DFT results

Ca3Cu2Al7 (C2/m), (100) surface, 4.5 Å film by r2SCAN -> mean nearest-neighbour distance 2.664 Å, slab thickness between the outermost nuclei 3.106 Å, separation of the closest pair of atoms 2.429 Å
strontium orthostannate (Cmce, orthorhombic), Sn-site Fe (Fe_Sn), 1/4 substitution by BEEF-vdW -> calculated HOMO-LUMO gap 0.436 eV
Hf2ZrNbS8 (P3m1, trigonal), S-site As (As_S) (site 1 of 8), 1/24 substitution by HSE06+D3(BJ) -> ΔE_sub 3.07 eV
NbW4Mo2 (Fmm2), (010) surface, 8.9 Å film by HSE06 -> N(E) within ~0.2 eV of EF 0.585 states/eV per atom
Cd2Sn2PSb3 (C2, monoclinic), neutral Sn-site vacancy (V_Sn), 32-atom simulation cell, with respect to the elemental phases by PBEsol -> ΔEf 1.11 eV
Ti3Mo2Pt (110) (P4/mmm, tetragonal), film 4.4 angstroms in thickness by LDA (remark: doubtful: it includes the strain energy of another functional's geometry) -> surface energy γ 2.61 J m⁻²
Ba6Pd2Zn, (11-20) slab, approximately 8 Å thick, indexed in the ordered unit cell, with Sr on the outermost Ba sites by vdW-DF3-opt2 -> calculated electronic band gap 0.00 eV
TiNi2Si6 (P-3m1), neutral Ni vacancy, 36-atom cell by optB88-vdW -> N(E) within ~0.4 eV of EF 0.401 states/eV per atom